r2SCAN meta-GGA gives BiBO3 (bismuth orthoborate) [Pna21, #33] a shear modulus of 27.6 GPa, a modulus of elasticity in tension of 66.0 GPa, a Poisson's ratio of 0.20, a density of 7.00 g/cm^3, a B of 35.8 GPa and a universal anisotropy factor AU of 0.81.